Computed values

At the HSE06 level, TiV₃ intermetallic (space group Fm-3m) shows a density of states within about 0.4 eV of the Fermi energy of 1.325 states/eV per atom.
At the r²SCAN+rVV10 level, the (1 1 0) surface of CoPtNi₃Al₃ intermetallic (space group P4mm) (10.0 Å slab) shows a calculated bandgap energy of 0.0 eV.
At the revTPSS level, a neutral vanadium vacancy (Vac_V) in Cu₃VS₄ (copper vanadium sulfide) (space group I-42m) (relative to the pure elements, supercell of 32 atoms) (remark: doubtful: it includes the strain energy of another functional's geometry) shows a formation energy of 4.3 eV.
According to PBEsol, CuAgGa₂Se₄ (copper silver gallium selenide) (space group I-4) has an atomic volume of 23 Å³ per atom.
At the DD-RSH-CAM level, the neutral Rb self-interstitial (Rbᵢ) in RbGeSbBr₆ (space group P312) (27 atoms per supercell) shows a total spin magnetic moment of the cell of 1 μB.
According to WC, Zr₂PdGa intermetallic (space group P4/mmm) (remark: doubtful) has an avg. Fermi velocity vF of 3.795 10⁵ m/s.
According to LDA, MnPt₄Zn₃ intermetallic (space group Pmmm) (remark: doubtful: it includes the strain energy of another functional's geometry) has a formation enthalpy of -0.4 eV per atom.
At the LDA level, a two-dimensional (2D) nanosheet of InAlS₃ (indium aluminum sulfide) (space group Cmc2₁) (2L) shows a valence band maximum below the vacuum level of 6.9 eV.